DFT results

Calculations on ordered Mg₀.₅Cd₀.₅Se₀.₇₅Te₀.₂₅ [Cm, monoclinic] ((001) in-plane biaxial strain of +2.4%) with DFT (PBE) yield a calculated Eg^dir of 1.024 eV. Calculations on Li2ZrF6 [P-31m] (+0.5% biaxial strain in the (0001) plane) with PBE0@PBE yield a calculated Eg^dir of 10.42 eV.